Calculations on In2Ga2Se3Te [Cm] (+2% biaxial strain in the (100) plane, other dimensions held) with r2SCAN+rVV10 yield an E(ε) − E(0) of 7.090 meV per atom and a half-trace of the in-plane stress tensor (compression negative) of 1.912 GPa.